Within r²SCAN + T-matrix and Boltzmann transport, a Li_{Si} center in beta-trisilicon tetranitride (defect charge -3, conc. 1E20 cm-3, w/o free-carrier scattering, directional avg.) (remark: this method missed its lab check on dopants that give free carriers; the defect's scattering is probably a little low; this method makes the pure crystal's conductivity far too high) is found to have a defect-induced thermal resistivity at room temperature of 4.5 m K/kW.